Computed values

Ti2Ta2Ru [I4/mmm] / LDA (remark: doubtful: it includes the strain energy of another functional's geometry) / ΔEf: -0.2 eV/atom
SrRhZn [Imma] / PET-OMat-S (machine-learned potential) / ΔEf: -0.3 eV/atom
Sc4C2SSe [P-6m2] / PET-OMAD-S (machine-learned potential) / ΔEf: -1.3 eV/atom
ScAs3Se4Te2 [Cm] / MACE-MPA-0+D3(BJ) (machine-learned potential) / ΔEf: -0.4 eV/atom
Ba2Zn3 [Immm] / r2SCAN / ΔEf: -0.2 eV/atom
YCoIn2 [Cmcm] / LDA (remark: doubtful: it includes the strain energy of another functional's geometry) / ΔEf: -0.4 eV/atom
BaZr2As2 [I4/mmm] / OFR2 / ΔEf: -1.0 eV/atom
Hg4ZnS4Te [Imm2] / r2SCAN / ΔEf: -0.3 eV/atom
K2Li2ZrTe4 [C222] / rev-vdW-DF2 / ΔEf: -1.0 eV/atom
Y3ZrSn2 [P-4m2] / LDA (remark: doubtful: it includes the strain energy of another functional's geometry) / ΔEf: -0.6 eV/atom
Rb2GeF2Cl4 [C2/m] / r2SCAN / ΔEf: -2.1 eV/atom
ZrTaMo2Ge2 [P4mm] / HSE06 / ΔEf: -0.4 eV/atom
Ag2AsGaO4 [P-3m1] / PBEsol / ΔEf: -0.9 eV/atom
ordered Mo0.5W0.5O3 [Cmm2] / r2SCAN / ΔEf: -2.2 eV/atom
Mg3GeN3 [R-3] / PBEsol / ΔEf: -0.6 eV/atom
TaW3Si8 [Pmmm] / MACE-MPA-0 (machine-learned potential) / ΔEf: -0.4 eV/atom
TiHgSe2 [R3m] / PBEsol / ΔEf: -0.8 eV/atom
Ti3Ru [Immm] / MACE-MPA-0 (machine-learned potential) / ΔEf: -0.4 eV/atom
ScPt5Si [P4/mmm] / MS-PBEl / ΔEf: -1.0 eV/atom
Al4Si [I4/m] / BLYP / ΔEf: 0.2 eV/atom
Hf4AgGa [I422] / AM05 / ΔEf: -0.2 eV/atom
Ba2ZnSi [R3m] / PET-OMAD-S (machine-learned potential) / ΔEf: -0.3 eV/atom
ordered In0.875Al0.125P [F-43m] / LDA / ΔEf: -0.3 eV/atom
Li4Sr3SnSiN6 [Cm] / MACE-MPA-0 (machine-learned potential) / ΔEf: -0.7 eV/atom
CrB-type ZrSi / HSE06 (remark: doubtful: it includes the strain energy of another functional's geometry) / ΔEf: -1.0 eV/atom [measured: ZrSi (phase not stated): formation enthalpy = -35.4 kcal/mol, or -0.768 eV/atom (298 K)]
ZrCuPdAl [F-43m] / PET-MAD-S 1.6 (machine-learned potential) / ΔEf: -0.6 eV/atom
Be2Sn2BiSb3 [C2] / HSE06 (remark: doubtful: it includes the strain energy of another functional's geometry) / ΔEf: 0.0 eV/atom
Ga5AlP3Sb3 [P3m1] / r2SCAN / ΔEf: -0.3 eV/atom
RbLaIn2Br6 [R3] / PBEsol / ΔEf: -1.5 eV/atom
MnGeN2 [P63/mmc] / r2SCAN / ΔEf: 0.0 eV/atom
LiCu3TiSe4 [P-43m] / PET-MAD-S 1.6 (machine-learned potential) / ΔEf: -0.8 eV/atom
Sb2SSeTe [P21/m] / MACE-MPA-0+D3(BJ) (machine-learned potential) / ΔEf: -0.3 eV/atom